| formula | space group | system | method | remark | result |
|---|---|---|---|---|---|
| CrTiCN | No. 160 | - | SCAN | - | D(E) averaged from about 0.2 eV below to about 0.2 eV above E_F 0.346 states/eV per atom; mean Fermi velocity ⟨v_F⟩ 4.004 10⁵ m/s; spin polarization around the Fermi energy 46.98 %; largest atomic spin magnetic moment 2.422 μB |
| YGa2 | No. 191 | - | DFT (PBEsol) | - | D(E) averaged from about 0.2 eV below to about 0.2 eV above E_F 0.413 states/eV per atom; mean Fermi velocity ⟨v_F⟩ 6.384 10⁵ m/s |
| hcp Ag | P63/mmc | +0.75% biaxial strain in the (11-20) plane | r2SCAN+D3(BJ) | - | D(E) averaged from about 0.2 eV below to about 0.2 eV above E_F 0.277 states/eV per atom; mean Fermi velocity ⟨v_F⟩ 13.85 10⁵ m/s |
| Pt2RuNiSi4 | No. 6 | - | DFT-LDA | - | D(E) averaged from about 0.2 eV below to about 0.2 eV above E_F 0.393 states/eV per atom; largest atomic spin magnetic moment 0.001 μB |
| ZrSeTe | P3m1 | on the lattice of PtSeTe | vdW-DF-C09 | doubtful: the average over energy may be far from the value at the Fermi level itself, and can even change the other way | D(E) averaged from about 0.2 eV below to about 0.2 eV above E_F 0.296 states/eV per atom |
| RuRh | No. 156 | - | DFT (PBE) | - | D(E) averaged from about 0.2 eV below to about 0.2 eV above E_F 1.079 states/eV per atom |
| WHfSe2Te2 | P-6m2 | +2% uniaxial strain along [11-20], other dimensions held | r2SCAN+D3(BJ) | - | D(E) averaged from about 0.2 eV below to about 0.2 eV above E_F 0.239 states/eV per atom; ΔE vs. the undeformed cell 3.063 meV atom⁻¹; uniaxial stress (+ tensile, − compressive) 1.667 GPa |
| AgAl2Au | No. 65 | - | DFT (PBE) | - | D(E) averaged from about 0.2 eV below to about 0.2 eV above E_F 0.304 states/eV per atom; mean Fermi velocity ⟨v_F⟩ 8.622 10⁵ m/s |
| ReSSe | No. 187 | - | PBE+D3(BJ) | - | D(E) averaged from about 0.2 eV below to about 0.2 eV above E_F 0.852 states/eV per atom; arithmetic mean of the Voigt and Reuss shear moduli 31.13 GPa; E_Hill 72.70 GPa; elastic constant C11 85.64 GPa; elastic constant C12 -8.62 GPa; elastic constant C13 26.36 GPa |
| TiPtSi2 | No. 31 | - | optB88-vdW | - | D(E) averaged from about 0.2 eV below to about 0.2 eV above E_F 0.427 states/eV per atom |
| Al5Co2MnPtAu | No. 6 | - | TPSS | - | D(E) averaged from about 0.2 eV below to about 0.2 eV above E_F 0.413 states/eV per atom; spin polarization around the Fermi energy -31.21 %; largest atomic spin magnetic moment 1.701 μB |
| PdCoOS | No. 160 | +2.4% [0001] uniaxial strain | AM05 | doubtful | D(E) averaged from about 0.2 eV below to about 0.2 eV above E_F 0.555 states/eV per atom |
| Sr2TaSnO6 | P4/mmm | - | DFT (PBE) | doubtful | D(E) averaged from about 0.2 eV below to about 0.2 eV above E_F 0.230 states/eV per atom |
| PbCdSTe | No. 123 | - | revPBE | - | D(E) averaged from about 0.2 eV below to about 0.2 eV above E_F 0.140 states/eV per atom |
| Mn2FeCo | No. 25 | +2% [001] uniaxial strain | DFT (r2SCAN) | doubtful | D(E) averaged from about 0.2 eV below to about 0.2 eV above E_F 1.103 states/eV per atom; mean Fermi velocity ⟨v_F⟩ 2.801 10⁵ m/s |
| AuTlSeTe | No. 156 | pressurized to 2 GPa | DFT (PBEsol) | doubtful | D(E) averaged from about 0.2 eV below to about 0.2 eV above E_F 0.310 states/eV per atom |